Calculated properties

Al4 Pu1 in #74 / DFT (PBEsol) / f-electron excitation energy to the unoccupied bands in the Hubbard-I approximation: 1.3 eV